Calculated properties

r²SCAN run on TaMoNiAl (space group F-43m) finished: elastic stiffness constant C44 = 79.62 GPa, isotropic Poisson ratio (VRH) = 0.322, vL (polycrystal) = 5.429 km s⁻¹, vt (polycrystal) = 2.780 km s⁻¹, Debye temperature ΘD from the average sound velocity = 378.6 K
SevenNet-0 (machine-learned potential) run on C3 Ga4 (space group R-3m, rhombohedral) finished: elastic stiffness constant C44 = 60.40 GPa, isotropic Poisson ratio (VRH) = 0.311, vL (polycrystal) = 6.566 km s⁻¹, vt (polycrystal) = 3.438 km s⁻¹, Debye temperature ΘD from the average sound velocity = 487.9 K
PET-OMat-S (machine-learned potential) run on Co2 Nb1 Ni1 (space group P4/mmm, tetragonal) finished: elastic stiffness constant C44 = 136.9 GPa, isotropic Poisson ratio (VRH) = 0.273, vL (polycrystal) = 6.175 km s⁻¹, vt (polycrystal) = 3.450 km s⁻¹, Debye temperature ΘD from the average sound velocity = 496.8 K
PET-MAD-S 1.6+D3(BJ) (machine-learned potential) run on Al3 As5 B1 Ga1 (space group R3m, rhombohedral), R3m ordered phase, 21% dissimilar pairs finished: elastic stiffness constant C44 = 43.00 GPa, frequency of the highest optical mode at Γ in the computed cell = 626.4 cm⁻¹, energy difference ΔE with respect to the R3m arrangement having 14% dissimilar-atom pairs = 7.175 meV per atom, isotropic Poisson ratio (VRH) = 0.249, hardness (Vickers, empirical estimate) = 7.103 GPa, vL (polycrystal) = 5.726 km s⁻¹
PET-OMat-S (machine-learned potential) run on Co1 Pd2 Pt1 (space group I-4m2, tetragonal) finished: elastic stiffness constant C44 = 92.18 GPa, isotropic Poisson ratio (VRH) = 0.328, vL (polycrystal) = 4.392 km s⁻¹, vt (polycrystal) = 2.222 km s⁻¹, Debye temperature ΘD from the average sound velocity = 304.6 K
HSE06 run on Ag2CaGe (space group Fm-3m) finished: elastic stiffness constant C44 = 19.68 GPa, isotropic Poisson ratio (VRH) = 0.449
PET-MAD-S 1.6 (machine-learned potential) run on As1 Ga1 N3 Sc3 (space group P3m1, trigonal) finished: elastic stiffness constant C44 = 0.61 GPa, isotropic Poisson ratio (VRH) = 0.460
PET-OMat-S (machine-learned potential) run on Bi2 La1 Lu1 (space group P4/mmm, tetragonal) finished: elastic stiffness constant C44 = 13.46 GPa, isotropic Poisson ratio (VRH) = 0.288, vL (polycrystal) = 2.983 km s⁻¹, vt (polycrystal) = 1.628 km s⁻¹, Debye temperature ΘD from the average sound velocity = 167.1 K
GGA-PBEsol run on Ba1 F6 Re1 (space group R-3m, rhombohedral) finished: elastic stiffness constant C44 = 19.45 GPa, maximum spin magnetic moment on a single atom = 1.692 Bohr magnetons, isotropic Poisson ratio (VRH) = 0.321, vL (polycrystal) = 3.705 km s⁻¹, vt (polycrystal) = 1.903 km s⁻¹, Debye temperature ΘD from the average sound velocity = 258.8 K
MACE-MPA-0 (machine-learned potential) run on Al1 Co3 S4 (space group I-42m, tetragonal) finished: elastic stiffness constant C44 = 22.51 GPa, isotropic Poisson ratio (VRH) = 0.368, vL (polycrystal) = 4.744 km s⁻¹, vt (polycrystal) = 2.165 km s⁻¹, Debye temperature ΘD from the average sound velocity = 285.1 K
PET-OMat-S (machine-learned potential) run on Fe2 W1 Zn1 (space group P4/mmm, tetragonal) (remark: doubtful: it relaxed to a cell whose proportions differ from the given one's by over 8%) finished: elastic stiffness constant C44 = 81.86 GPa, isotropic Poisson ratio (VRH) = 0.407, vL (polycrystal) = 3.966 km s⁻¹, vt (polycrystal) = 1.571 km s⁻¹, Debye temperature ΘD from the average sound velocity = 224.2 K
PET-OMat-S (machine-learned potential) run on LaAu2CdGa2 (space group P-3m1) finished: elastic stiffness constant C44 = 29.13 GPa, isotropic Poisson ratio (VRH) = 0.340, vL (polycrystal) = 3.353 km s⁻¹, vt (polycrystal) = 1.652 km s⁻¹, Debye temperature ΘD from the average sound velocity = 198.4 K
r²SCAN run on Au1 Pd1 Tl1 Zr1 (space group F-43m, cubic) finished: elastic stiffness constant C44 = 54.06 GPa, isotropic Poisson ratio (VRH) = 0.442
PET-OMAD-S (machine-learned potential) run on Ge2 S2 Sn1 Te1 (space group P-3m1, trigonal) finished: elastic stiffness constant C44 = 52.30 GPa, isotropic Poisson ratio (VRH) = 0.266, vL (polycrystal) = 4.343 km s⁻¹, vt (polycrystal) = 2.452 km s⁻¹, Debye temperature ΘD from the average sound velocity = 286.6 K
SevenNet-0 (machine-learned potential) run on Au1 C2 Cr4 Ge1 (space group P-6m2, hexagonal) finished: elastic stiffness constant C44 = 65.54 GPa, isotropic Poisson ratio (VRH) = 0.358, vL (polycrystal) = 5.671 km s⁻¹, vt (polycrystal) = 2.670 km s⁻¹, Debye temperature ΘD from the average sound velocity = 398.6 K
PET-OMat-S (machine-learned potential) run on Cu7 W6 (space group R-3m, rhombohedral) finished: elastic stiffness constant C44 = 80.52 GPa, isotropic Poisson ratio (VRH) = 0.341, vL (polycrystal) = 4.806 km s⁻¹, vt (polycrystal) = 2.362 km s⁻¹, Debye temperature ΘD from the average sound velocity = 331.4 K
PET-OMat-S (machine-learned potential) run on Lu3NiGa2In3 (space group P-62m) finished: elastic stiffness constant C44 = 67.07 GPa, isotropic Poisson ratio (VRH) = 0.235, vL (polycrystal) = 3.908 km s⁻¹, vt (polycrystal) = 2.299 km s⁻¹, Debye temperature ΘD from the average sound velocity = 275.4 K
PET-OMat-S (machine-learned potential) run on La1 Mn1 O6 Sb1 (space group P312, trigonal) finished: elastic stiffness constant C44 = 54.22 GPa, isotropic Poisson ratio (VRH) = 0.321, vL (polycrystal) = 6.105 km s⁻¹, vt (polycrystal) = 3.136 km s⁻¹, Debye temperature ΘD from the average sound velocity = 438.2 K
optPBE-vdW run on Al1 Sb1 Se1 Zn1 (space group R3m, rhombohedral) finished: elastic stiffness constant C44 = 23.55 GPa, isotropic Poisson ratio (VRH) = 0.270, vL (polycrystal) = 4.318 km s⁻¹, vt (polycrystal) = 2.425 km s⁻¹, Debye temperature ΘD from the average sound velocity = 266.4 K
SevenNet-0 (machine-learned potential) run on Cs2 Na1 P1 (space group P63/mmc, hexagonal), using the Rb2NaP cell parameters finished: elastic stiffness constant C44 = 11.66 GPa, isotropic Poisson ratio (VRH) = 0.366, vL (polycrystal) = 2.798 km s⁻¹, vt (polycrystal) = 1.288 km s⁻¹, Debye temperature ΘD from the average sound velocity = 132.2 K
PET-MAD-S 1.6 (machine-learned potential) run on B2AsBi (space group R3m), on the lattice of B2AsSb finished: elastic stiffness constant C44 = 81.00 GPa, isotropic Poisson ratio (VRH) = 0.233, vL (polycrystal) = 5.755 km s⁻¹, vt (polycrystal) = 3.393 km s⁻¹, Debye temperature ΘD from the average sound velocity = 445.3 K
MACE-MPA-0 (machine-learned potential) run on Co1 Ni2 Pd1 (space group P4/mmm, tetragonal) finished: elastic stiffness constant C44 = 121.8 GPa, isotropic Poisson ratio (VRH) = 0.301, vL (polycrystal) = 5.782 km s⁻¹, vt (polycrystal) = 3.085 km s⁻¹, Debye temperature ΘD from the average sound velocity = 445.3 K
LDA run on Al1 Li2 Pt1 (space group F-43m, cubic) finished: elastic stiffness constant C44 = 72.43 GPa, isotropic Poisson ratio (VRH) = 0.309, vL (polycrystal) = 4.580 km s⁻¹, vt (polycrystal) = 2.410 km s⁻¹, Debye temperature ΘD from the average sound velocity = 340.2 K
MACE-MPA-0 (machine-learned potential) run on Fe6PtPdNi2 (space group P4mm) finished: elastic stiffness constant C44 = 103.1 GPa, isotropic Poisson ratio (VRH) = 0.340, vL (polycrystal) = 4.906 km s⁻¹, vt (polycrystal) = 2.414 km s⁻¹, Debye temperature ΘD from the average sound velocity = 346.1 K